{"formula": "1T-TaS2", "sg": "P-3m1", "xc": "HSE06+D3(BJ)", "density of states N(E) averaged over approximately EF ± 0.2 eV [states/eV per atom]": 0.381, "avg. Fermi velocity vF [10⁵ m/s]": 6.771}
{"formula": "CoIrV", "sg": "P6_3/mmc", "case": "+0.75% biaxial strain in the (0001) plane", "xc": "LDA", "density of states N(E) averaged over approximately EF ± 0.2 eV [states/eV per atom]": 0.700, "total energy per atom referenced to zero strain [meV atom⁻¹]": 2.616, "avg. in-plane stress (+ = tension) [GPa]": 5.137}
{"formula": "LuLaS2", "sg": "P4/mmm", "xc": "r²SCAN", "density of states N(E) averaged over approximately EF ± 0.2 eV [states/eV per atom]": 0.516, "avg. Fermi velocity vF [10⁵ m/s]": 7.085, "Drude ħω_p (rms average over x, y and z) [eV]": 6.248, "in-plane Drude plasma frequency [eV]": 6.204, "Drude plasma energy ħω_p along the c axis [eV]": 6.335, "orientationally averaged ρλ figure of merit [10⁻¹⁶ Ω m²]": 10.36}
{"formula": "Al3PdY3Si2", "sg": "P-62m", "xc": "HSEsol", "density of states N(E) averaged over approximately EF ± 0.2 eV [states/eV per atom]": 0.320}
{"formula": "MnNi3Ga2", "sg": "P-3m1", "case": "+1.5% biaxial strain in the (0001) plane", "xc": "HSE06", "density of states N(E) averaged over approximately EF ± 0.2 eV [states/eV per atom]": 0.371, "spin polarisation in the vicinity of the Fermi level [%]": -40.42, "largest single-site spin moment (m_max) [μ_B]": 4.197}
{"formula": "ordered Sn0.4Ge0.6", "sg": "C2/m", "xc": "revTPSS", "density of states N(E) averaged over approximately EF ± 0.2 eV [states/eV per atom]": 0.041}
{"formula": "AuPtRuV", "sg": "Pmmm", "xc": "PBEsol", "density of states N(E) averaged over approximately EF ± 0.2 eV [states/eV per atom]": 0.992, "avg. Fermi velocity vF [10⁵ m/s]": 2.726, "spin polarisation in the vicinity of the Fermi level [%]": 48.01, "largest single-site spin moment (m_max) [μ_B]": 0.849}
{"formula": "AuTi3", "sg": "Cmcm", "xc": "r2SCAN+SOC", "density of states N(E) averaged over approximately EF ± 0.2 eV [states/eV per atom]": 0.883}
{"formula": "Ga2AgPt2", "sg": "P-3m1", "case": "on the lattice of Pt2ZnGa2", "xc": "rev-vdW-DF2", "density of states N(E) averaged over approximately EF ± 0.2 eV [states/eV per atom]": 0.321}
{"formula": "GaCuTiSc", "sg": "P4mm", "xc": "HSE06", "density of states N(E) averaged over approximately EF ± 0.2 eV [states/eV per atom]": 0.591, "avg. Fermi velocity vF [10⁵ m/s]": 2.820, "polycrystalline shear modulus in the Voigt-Reuss-Hill approximation [GPa]": 47.83, "aggregate Young's modulus Y (VRH) [GPa]": 124.9, "C11 [GPa]": 133.9, "C12 [GPa]": 91.28}
{"formula": "ZnBaGe", "sg": "P6_3/mmc", "xc": "optB88-vdW", "density of states N(E) averaged over approximately EF ± 0.2 eV [states/eV per atom]": 0.280}
{"formula": "CdNaRbF6", "sg": "P312", "xc": "HSEsol", "density of states N(E) averaged over approximately EF ± 0.2 eV [states/eV per atom]": 1.165}
{"formula": "TiGe3", "sg": "I4/mmm", "xc": "WC", "density of states N(E) averaged over approximately EF ± 0.2 eV [states/eV per atom]": 0.611, "avg. Fermi velocity vF [10⁵ m/s]": 4.596}
{"formula": "TiGe", "sg": "Cmcm", "xc": "LDA", "density of states N(E) averaged over approximately EF ± 0.2 eV [states/eV per atom]": 0.517}
{"formula": "Ni2Ir2GeSi", "sg": "P4mm", "xc": "WC", "density of states N(E) averaged over approximately EF ± 0.2 eV [states/eV per atom]": 0.861}
{"formula": "V2Ni", "sg": "Fmmm", "xc": "LDA", "density of states N(E) averaged over approximately EF ± 0.2 eV [states/eV per atom]": 1.000, "avg. Fermi velocity vF [10⁵ m/s]": 3.315}
{"formula": "IrRuLaB2", "sg": "I-4m2", "case": "on the lattice of LaRuCoB2", "xc": "mBEEF", "density of states N(E) averaged over approximately EF ± 0.2 eV [states/eV per atom]": 0.391}
{"formula": "Pb4PtPd3", "sg": "Pm", "case": "on the lattice of Pd3PtSn4", "xc": "PBEsol", "density of states N(E) averaged over approximately EF ± 0.2 eV [states/eV per atom]": 0.293}
{"formula": "ZnCo2V", "sg": "P4/mmm", "xc": "r2SCAN-L", "density of states N(E) averaged over approximately EF ± 0.2 eV [states/eV per atom]": 1.177, "avg. Fermi velocity vF [10⁵ m/s]": 1.682}
{"formula": "Ag2MoWTa4", "sg": "Amm2", "case": "on the lattice of Ta4WMoRu2", "xc": "HSE12s+SOC", "density of states N(E) averaged over approximately EF ± 0.2 eV [states/eV per atom]": 0.585}
{"formula": "TaV2TiSi4", "sg": "Pmm2", "xc": "r²SCAN", "density of states N(E) averaged over approximately EF ± 0.2 eV [states/eV per atom]": 0.458}
{"formula": "A15 IrV3", "sg": "Pm-3n", "case": "-1.5% uniaxial strain along [001]", "xc": "r²SCAN", "density of states N(E) averaged over approximately EF ± 0.2 eV [states/eV per atom]": 0.521, "total energy per atom referenced to zero strain [meV atom⁻¹]": 4.175, "uniaxial tensile stress (negative in compression) [GPa]": -6.627}
{"formula": "L12 tantalum trialuminide", "xc": "OFR2", "density of states N(E) averaged over approximately EF ± 0.2 eV [states/eV per atom]": 0.515, "avg. Fermi velocity vF [10⁵ m/s]": 6.107}
{"formula": "V4FeW3", "sg": "Im-3m", "case": "+1.8% shear strain between [110] and [001]", "xc": "WC", "density of states N(E) averaged over approximately EF ± 0.2 eV [states/eV per atom]": 0.543, "total energy per atom referenced to zero strain [meV atom⁻¹]": 1.228, "stress in shear [GPa]": 1.640}